Calculations on a C atom (in C6H15HfO3; bonded to H, O and 2 C; one of 2 alike) of the adsorbed product of the step O-Hf(OiPr)3* + H2O → O-Hf(OH)(OiPr)2* + iPrOH (earlier: Hf(OiPr)4 monomer binds at O-H and loses OiPr as iPrOH) on low-cristobalite SiO2 (101) facet terminated by single silanols at 4.9/nm² (coverage 0.61 per nm²) with r2SCAN on r2SCAN+rVV10 geometries (remark: the product may have lower forms) yield a Bader charge of C (ground state) of 0.54 e, a Bader charge of C (with the core hole, counting its charge) of -0.53 e, an adsorbate's gain of Bader electrons with the core hole (which overstates the charge transfer) of 0.09 and a range of the initial-state C 1s shifts over the like atoms (highest less lowest) of 0.13 eV.